Simulation summary

At the harmonic transition-state theory on optB88-vdW//rev-vdW-DF2 level, the dissociation step *Ti(NH3)I4 → *TiI4 + *NH3 on the (100) facet of TiN terminated by both N and Ti (remark: the same calculation in rev-vdW-DF2 missed its lab check on barriers; no saddle, and the path may rise further) shows a log10 of the forward rate constant in s⁻¹ (200 °C) of -4.5, a log10 of the forward rate constant in s⁻¹ (300 °C) of -1.1 and a log10 of the forward rate constant in s⁻¹ (400 °C) of 1.3.

According to harmonic transition-state theory on RPBE//rev-vdW-DF2, the reaction HCHO* → HCO* + H* on Ni/Si-terminated NiSi(010) (axes b < a < c) has a log10 of the forward rate constant in s⁻¹ (200 °C) of 3.5, a log10 of the forward rate constant in s⁻¹ (300 °C) of 5.1, a log10 of the forward rate constant in s⁻¹ (400 °C) of 6.3, a log10 of the backward rate constant in s⁻¹ (300 °C, per site at unit coverages) of 8.1 and a log10 of the reaction probability per collision from the gas (300 °C) of 0.0.

According to harmonic transition-state theory on optB88-vdW//rev-vdW-DF2, the reaction Si2Cl6* → 2 SiCl3* on Si-terminated C54-TiSi2(111) (remark: the same calculation in rev-vdW-DF2 missed its lab check on barriers; only an estimate, as no saddle converged) has a log10 of the forward rate constant in s⁻¹ (200 °C) of 4.5, a log10 of the forward rate constant in s⁻¹ (300 °C) of 6.1, a log10 of the forward rate constant in s⁻¹ (400 °C) of 7.2, a log10 of the backward rate constant in s⁻¹ (300 °C, per site at unit coverages) of -4.2 and a log10 of the reaction probability per collision from the gas (300 °C) of -5.7.

According to harmonic transition-state theory on optB88-vdW//rev-vdW-DF2, the reaction Mo(CH3NCH2)(N(CH3)2)* → Mo(N(CH3)2)* + CH3NCH2* on Mo(321) (remark: the same calculation in rev-vdW-DF2 missed its lab check on barriers) has a log10 of the forward rate constant in s⁻¹ (200 °C) of 5.3, a log10 of the forward rate constant in s⁻¹ (300 °C) of 6.7, a log10 of the forward rate constant in s⁻¹ (400 °C) of 7.7 and a log10 of the backward rate constant in s⁻¹ (300 °C, per site at unit coverages) of 7.7.

According to harmonic transition-state theory on rev-vdW-DF2, CCHCHCHCCHCHC(ads) → CCHCHCHC(ads) + CHCHC(ads) on I-covered Rh(111), initial I coverage 3.0 atoms nm⁻² (surface cell area 1.01 nm²) (remark: this method missed its lab check on clean surfaces' barriers) has a log10 of the forward rate constant in s⁻¹ (200 °C) of 2.0, a log10 of the forward rate constant in s⁻¹ (300 °C) of 4.1, a log10 of the forward rate constant in s⁻¹ (400 °C) of 5.6 and a log10 of the backward rate constant in s⁻¹ (300 °C, per site at unit coverages) of -0.3.

At the harmonic transition-state theory on r²SCAN+rVV10//rev-vdW-DF2 level, the reaction Al(CH3CH(CH2)CH3)2(CH3)* → Al(CH3CH(CH2)CH3)(CH3)* + CH3CH(CH2)CH3* on Al-terminated Al3Ti(110) (remark: the same calculation in rev-vdW-DF2 missed its lab check on barriers) shows a log10 of the forward rate constant in s⁻¹ (200 °C) of 9.5, a log10 of the forward rate constant in s⁻¹ (300 °C) of 10.0, a log10 of the forward rate constant in s⁻¹ (400 °C) of 10.3, a log10 of the backward rate constant in s⁻¹ (300 °C, per site at unit coverages) of 6.4 and a log10 of the reaction probability per collision from the gas (300 °C) of -0.4.

At the harmonic transition-state theory on optB88-vdW//rev-vdW-DF2 level, the elementary step Ru(CH2C(CH)CH2)(ads) → Ru(ads) + CH2C(CH)CH2(ads) on the Ru(10-15) surface (remark: the same calculation in rev-vdW-DF2 missed its lab check on barriers; the barrier may be too low, as DFT didn't follow the whole path) shows a log10 of the forward rate constant in s⁻¹ (200 °C) of 7.0, a log10 of the forward rate constant in s⁻¹ (300 °C) of 8.1, a log10 of the forward rate constant in s⁻¹ (400 °C) of 8.8 and a log10 of the backward rate constant in s⁻¹ (300 °C, per site at unit coverages) of 6.7.

According to harmonic transition-state theory on optB88-vdW//rev-vdW-DF2, the decomposition of the NO adsorbate to N and O adatoms on nickel (111) (remark: the same calculation in rev-vdW-DF2 missed its lab check on barriers) has a log10 of the forward rate constant in s⁻¹ (200 °C) of -0.6, a log10 of the forward rate constant in s⁻¹ (300 °C) of 1.7, a log10 of the forward rate constant in s⁻¹ (400 °C) of 3.4 and a log10 of the backward rate constant in s⁻¹ (300 °C, per site at unit coverages) of -7.0.

At the harmonic transition-state theory on RPBE//rev-vdW-DF2 level, the reaction CH3N(CH)CH2* → CH3N(CH)CH* + H* on Al/Rh-terminated RhAl(110) shows a log10 of the forward rate constant in s⁻¹ (200 °C) of 4.2, a log10 of the forward rate constant in s⁻¹ (300 °C) of 5.7, a log10 of the forward rate constant in s⁻¹ (400 °C) of 6.7 and a log10 of the backward rate constant in s⁻¹ (300 °C, per site at unit coverages) of 8.6.

At the harmonic transition-state theory on RPBE//rev-vdW-DF2 level, the decomposition of chemisorbed or physisorbed CH3CHCH2 to surface-bound CH3CHCH and H on Hf/N-terminated HfN(100) (remark: the program warned about an electronic state) shows a log10 of the forward rate constant in s⁻¹ (200 °C) of 4.1, a log10 of the forward rate constant in s⁻¹ (300 °C) of 5.7, a log10 of the forward rate constant in s⁻¹ (400 °C) of 6.9, a log10 of the backward rate constant in s⁻¹ (300 °C, per site at unit coverages) of 4.5 and a log10 of the reaction probability per collision from the gas (300 °C) of -9.5.

At the harmonic transition-state theory on r²SCAN+rVV10//rev-vdW-DF2 level, the reaction Cu(iPr-amd)* → Cu(CH3CH(CH2)NC(CH3)NCH(CH3)CH3)* + H* on Al-terminated θ-CuAl2(001) (iPr-amd: N,N'-diisopropylacetamidinate) (remark: the same calculation in rev-vdW-DF2 missed its lab check on barriers) shows a log10 of the forward rate constant in s⁻¹ (200 °C) of -1.6, a log10 of the forward rate constant in s⁻¹ (300 °C) of 0.8, a log10 of the forward rate constant in s⁻¹ (400 °C) of 2.5, a log10 of the backward rate constant in s⁻¹ (300 °C, per site at unit coverages) of 2.8 and a log10 of the reaction probability per collision from the gas (300 °C) of 0.0.

According to harmonic transition-state theory on rev-vdW-DF2, the dissociation of adsorbed (CH3)2NNH2 into adsorbed CH3N(CH2)NH2 and H on Cu(111) (remark: this method missed its lab check on barriers) has a log10 of the forward rate constant in s⁻¹ (200 °C) of 2.6, a log10 of the forward rate constant in s⁻¹ (300 °C) of 4.5, a log10 of the forward rate constant in s⁻¹ (400 °C) of 5.8, a log10 of the backward rate constant in s⁻¹ (300 °C, per site at unit coverages) of 9.1 and a log10 of the reaction probability per collision from the gas (300 °C) of -5.6.

According to harmonic transition-state theory on rev-vdW-DF2, the reaction CHCHC* → C2H2* + C* on Pt(111) (remark: this method missed its lab check on barriers) has a log10 of the forward rate constant in s⁻¹ (200 °C) of -0.1, a log10 of the forward rate constant in s⁻¹ (300 °C) of 2.3, a log10 of the forward rate constant in s⁻¹ (400 °C) of 3.9 and a log10 of the backward rate constant in s⁻¹ (300 °C, per site at unit coverages) of 1.0.

At the harmonic transition-state theory on optB88-vdW//rev-vdW-DF2 level, the reaction Ru(tmm)(CO)3* → Ru(CH2C(CH)CH2)(CO)3* + H* on Al-terminated RuAl(100) (tmm: trimethylenemethane) (remark: the same calculation in rev-vdW-DF2 missed its lab check on barriers) shows a log10 of the forward rate constant in s⁻¹ (200 °C) of 0.4, a log10 of the forward rate constant in s⁻¹ (300 °C) of 2.6, a log10 of the forward rate constant in s⁻¹ (400 °C) of 4.1, a log10 of the backward rate constant in s⁻¹ (300 °C, per site at unit coverages) of -9.8 and a log10 of the reaction probability per collision from the gas (300 °C) of -0.6.

According to harmonic transition-state theory on r²SCAN+rVV10//rev-vdW-DF2, the elementary step *SiF → *F + *Si on the Si-terminated tetragonal MoSi2(112) surface (remark: the same calculation in rev-vdW-DF2 missed its lab check on barriers; the surface itself rearranges) has a log10 of the forward rate constant in s⁻¹ (200 °C) of 3.6, a log10 of the forward rate constant in s⁻¹ (300 °C) of 5.3, a log10 of the forward rate constant in s⁻¹ (400 °C) of 6.4 and a log10 of the backward rate constant in s⁻¹ (300 °C, per site at unit coverages) of -0.2.

According to harmonic transition-state theory on rev-vdW-DF2, the reaction Ni(iPr-amd)2* → Ni(iPr-amd)* + iPr-amd* on Al/Ni-terminated NiAl(110) precovered with 0.6 iPr-amd per nm² (1.64 nm² cell, iPr-amd: N,N'-diisopropylacetamidinate) (remark: this method missed its lab check on clean surfaces' barriers; the barrier may be far too high, as the top wasn't joined to the reactant; no saddle, as the path falls straight to the products; may be too fast, as any rise to the separated fragments isn't counted) has a log10 of the forward rate constant in s⁻¹ (200 °C) of 5.5, a log10 of the forward rate constant in s⁻¹ (300 °C) of 6.0 and a log10 of the forward rate constant in s⁻¹ (400 °C) of 6.4.

At the harmonic transition-state theory on rev-vdW-DF2 level, the surface reaction NH3_ads + Br_ads → NH2_ads + HBr_ads on Si-terminated TaSi2(10-12) (remark: this method missed its lab check on barriers) shows a log10 of the forward rate constant in s⁻¹ (200 °C, per site at unit coverages) of 0.1, a log10 of the forward rate constant in s⁻¹ (300 °C, per site at unit coverages) of 2.4, a log10 of the forward rate constant in s⁻¹ (400 °C, per site at unit coverages) of 4.0 and a log10 of the backward rate constant in s⁻¹ (300 °C, per site at unit coverages) of 8.1.

According to harmonic transition-state theory on RPBE//rev-vdW-DF2, the reaction Ru(chd)(CO)3* → Ru(chd)(CO)2* + CO* on Ru/Si-terminated CsCl-type RuSi(110) (chd: 1,3-cyclohexadiene) (remark: DFT didn't follow the whole path; the saddle is mainly another motion than the bond's breaking; the reactant is unbound in this method, so this means little) has a log10 of the forward rate constant in s⁻¹ (200 °C) of 5.6, a log10 of the forward rate constant in s⁻¹ (300 °C) of 6.7 and a log10 of the forward rate constant in s⁻¹ (400 °C) of 7.4.

At the harmonic transition-state theory on optB88-vdW//rev-vdW-DF2 level, the reaction ZrCl4* + H* → ZrCl3* + HCl* on Si-terminated ZrSi2(021) (axes c < a < b) (remark: the same calculation in rev-vdW-DF2 missed its lab check on barriers; the saddle is mainly another motion than the bond's breaking) shows a log10 of the forward rate constant in s⁻¹ (200 °C, per site at unit coverages) of -1.9, a log10 of the forward rate constant in s⁻¹ (300 °C, per site at unit coverages) of 0.9, a log10 of the forward rate constant in s⁻¹ (400 °C, per site at unit coverages) of 2.8 and a log10 of the backward rate constant in s⁻¹ (300 °C, per site at unit coverages) of 11.4.

According to harmonic transition-state theory on RPBE//rev-vdW-DF2, the reaction SiBrCl* → SiCl* + Br* on Si-terminated NbSi2(10-12) (remark: the saddle has no imaginary mode on a rigid slab; the surface itself rearranges) has a log10 of the forward rate constant in s⁻¹ (200 °C) of 9.7, a log10 of the forward rate constant in s⁻¹ (300 °C) of 10.2, a log10 of the forward rate constant in s⁻¹ (400 °C) of 10.5 and a log10 of the backward rate constant in s⁻¹ (300 °C, per site at unit coverages) of 2.5.

At the harmonic transition-state theory on r²SCAN+rVV10//rev-vdW-DF2 level, the elementary step CH3F* + * → CH3* + F* on Mo3Si(110) with Si termination (remark: the same calculation in rev-vdW-DF2 missed its lab check on barriers; a structure isn't fully relaxed) shows a log10 of the forward rate constant in s⁻¹ (200 °C) of 4.2, a log10 of the forward rate constant in s⁻¹ (300 °C) of 5.8, a log10 of the forward rate constant in s⁻¹ (400 °C) of 6.9, a log10 of the backward rate constant in s⁻¹ (300 °C, per site at unit coverages) of -10.9 and a log10 of the reaction probability per collision from the gas (300 °C) of -6.0.

According to harmonic transition-state theory on RPBE//rev-vdW-DF2, the reaction Co(tmeda)Cl* + AlH(CH3)2Cl* → Co(tmeda)(CH3)Cl* + AlH(CH3)Cl* on Al/Co-terminated CoAl(110) (tmeda: tetramethylethylenediamine) (remark: only an estimate, as no saddle converged) has a log10 of the forward rate constant in s⁻¹ (200 °C, per site at unit coverages) of -3.7, a log10 of the forward rate constant in s⁻¹ (300 °C, per site at unit coverages) of -1.1, a log10 of the forward rate constant in s⁻¹ (400 °C, per site at unit coverages) of 0.8 and a log10 of the backward rate constant in s⁻¹ (300 °C, per site at unit coverages) of 3.2.

At the harmonic transition-state theory on optB88-vdW//rev-vdW-DF2 level, the reaction NH* → H* + N* on Mo/N-terminated β-Mo2N(001) (remark: the same calculation in rev-vdW-DF2 missed its lab check on barriers) shows a log10 of the forward rate constant in s⁻¹ (200 °C) of 2.5, a log10 of the forward rate constant in s⁻¹ (300 °C) of 4.4, a log10 of the forward rate constant in s⁻¹ (400 °C) of 5.7 and a log10 of the backward rate constant in s⁻¹ (300 °C, per site at unit coverages) of 2.7.

According to harmonic transition-state theory on r²SCAN+rVV10//rev-vdW-DF2, the conversion of NH* to H* + N* on a δ-Ni2Si(100) slab terminated by its Ni layer (bulk axes b < a < c) (remark: the same calculation in rev-vdW-DF2 missed its lab check on barriers) has a log10 of the forward rate constant in s⁻¹ (200 °C) of -0.8, a log10 of the forward rate constant in s⁻¹ (300 °C) of 1.7, a log10 of the forward rate constant in s⁻¹ (400 °C) of 3.5 and a log10 of the backward rate constant in s⁻¹ (300 °C, per site at unit coverages) of 4.8.